Calculated properties

RbCdYBr5Cl (P1, #1) by PBEsol → electron effective mass 0.57 m_e